Simulation summary

baddeleyite-type hafnium oxide, Va<sub>O</sub>-Si<sub>Hf</sub> associate, charge -1, spin 1/2, on the O site with 3 Hf at a mean 2.08 Å, about C1 symmetry, nucleus: O with 3 Hf at 2.04 to 2.14 Å, 2.88 Å from the atom with the most spin; HSE06; a<sub>iso</sub>(¹⁷O) -15.8 MHz; A<sub>dip</sub>(¹⁷O) (A∥ = A<sub>iso</sub> + 2A_dip) -1.53 MHz; e²qQ/h for ¹⁷O -0.85 MHz; η 0.76; local spin population from Voronoi analysis 0.023 electrons; s-projected spin magnetization within the atom's PAW sphere 0.002 electrons
low quartz (silica), Se<sub>O</sub> defect, charge -1, spin 1/2, about C1 symmetry, nucleus: O with 2 Si at 1.60 to 1.62 Å, 4.09 Å from the atom with the most spin; DD-PBE0 on HSE06 geometries (remark: this charge is never the stable one); a<sub>iso</sub>(¹⁷O) -5.68 MHz; A<sub>dip</sub>(¹⁷O) (A∥ = A<sub>iso</sub> + 2A_dip) -0.54 MHz; e²qQ/h for ¹⁷O -5.12 MHz; local spin population from Voronoi analysis 0.004 electrons